{"compound": "lead aluminum niobium oxide Pb₂AlNbO₆", "space_group": "Pmm2, no. 25", "method": "DFT-PBEsol", "calculated smallest valence-to-conduction band gap at the same k-point [eV]": 1.483}
{"compound": "zinc zirconate", "space_group": "R-3, no. 148", "method": "rigid-ion Morse (force field)", "lowest q = 0 optical phonon frequency ν_opt (minus sign if imaginary) [cm-1]": 129.5}
{"compound": "lithium calcium chloride LiCaCl₃", "space_group": "R3c, no. 161", "method": "DFT-PBEsol", "bulk modulus [GPa]": 28}
{"compound": "lanthanum hafnium niobium oxide LaHfNbO₆", "space_group": "P-31c, no. 163", "system": "-1% biaxial strain in the (0001) plane", "method": "DFT-PBEsol", "calculated E_gap [eV]": 3.81}
{"compound": "francium gold sulfide FrAu₃S₂", "space_group": "P-3m1, no. 164", "method": "DFT-r2SCAN", "direction-averaged hole mass mh (harmonic mean) [mₑ]": 0.655}
{"compound": "hafnium molybdenum vanadium nitride HfMoVN₃", "space_group": "Imm2, no. 44", "method": "PET-OMat-S (machine-learned potential)", "volume per atom [Å³/atom]": 10.4}
{"compound": "NbMo3", "space_group": "P4/mmm", "method": "DFT (LDA)", "bulk modulus [GPa]": 266}
{"compound": "Ga₄P₃As", "space_group": "P3m1, no. 156", "system": "+1% biaxial strain in the (11-20) plane", "method": "DFT-r2SCAN", "calculated smallest valence-to-conduction band gap at the same k-point [eV]": 1.353}
{"compound": "calcium chromium molybdenum oxide Ca₂CrMoO₈", "space_group": "I-4m2, no. 119", "method": "DFT-r2SCAN", "transverse elastic wave velocity in the polycrystal [km/s]": 2.982, "Debye temperature from elastic wave velocities [K]": 409.5}
{"compound": "GaAl₂BP₄", "space_group": "R3m, no. 160", "system": "+2.4% biaxial strain in the (0001) plane, other dimensions held", "method": "PET-OMat-S (machine-learned potential)", "E_strained − E_unstrained [meV per atom]": 13.41, "mean in-plane stress (negative in compression) [GPa]": 4.564}
{"compound": "MnFe2Co3", "space_group": "P4/mmm", "method": "DFT-PBEsol", "stiffness matrix element C13 [GPa]": 155.4, "stiffness matrix element C33 [GPa]": 321.6, "stiffness matrix element C44 [GPa]": 145.2, "largest atomic spin magnetic moment [Bohr magnetons]": 2.999, "Voigt-Reuss-Hill Poisson ratio ν_VRH": 0.267, "polycrystalline longitudinal sound velocity [km/s]": 6.574}
{"compound": "aluminium vanadate", "space_group": "C2/m, no. 12", "method": "AM05", "calculated E_gap [eV]": 2.30}